First-principles data

crystal & space group & system & functional & volume [A^3/atom] \\
\hline
La₂PtAu & R3m, rhombohedral & - & WC & 28 \\
SrZnC₂O₆ & R3̄, rhombohedral & (101̄0) in-plane biaxial strain of -0.75% & SevenNet-l3i5+D3(BJ) (machine-learned potential) & 12 \\